* InCoMn2 (F-43m), neutral indium antisite on the manganese site (next to 4 Co and 4 Mn), 32-atom cell: PBEsol+DMFT maximum dynamically screened moment of a d shell in the paramagnetic state 3.243 Bohr magnetons, largest instantaneous d-electron local moment 3.472 Bohr magnetons
* (001)-oriented Ni4CaGe6 surface (I-42m), 8.7 Å film: r2SCAN surface energy σ 0.68 J m⁻²